Simulation summary

Within DFT (PBEsol), Si5CGe4 in Imm2 is found to have an E_f of 0.14 eV atom⁻¹.

Within DFT (PBE), Cs2TlInI4 in P2/m is found to have a mean atomic volume of 52.2 A^3/atom.

WMoAl10 in P312 was studied in DFT (PBEsol), where its density of states N(E) averaged over approximately E_F ± 0.4 eV equals 0.199 states/eV per atom.

A neutral Sn_Si center in Si2GeSn in P-4m2 (32-atom simulation cell, +2.4% equibiaxial strain parallel to (001)) was studied in DFT-LDA, where its average outward breathing displacement of the defect's nearest neighbours equals 0.158 Å and its largest atomic shift in the host crystal equals 0.160 Å.

Li2Sb2Se3S in Pm was studied in PW91, where its mean atomic volume equals 24.2 A^3/atom.

Within DFT (PBE), the (11-20) surface of ZrSiC2 in R3m (thickness t = 6.6 Å) is found to have an electron affinity χ of 2.53 eV.

Mo3B2 in P4/mbm was studied in DFT (PBE), where its lattice parameter a equals 6.019 Å and its length of lattice vector c equals 3.159 Å. When it is measured, a = 6, c = 3.1 Å (tetragonal).

A neutral Mo-on-Se antisite in NbMoS2Se2 in P-6m2 (24-atom cell, from the pure elements) was studied in optB88-vdW (remark: doubtful: it includes the strain energy of another functional's geometry), where its formation enthalpy equals 3.63 eV.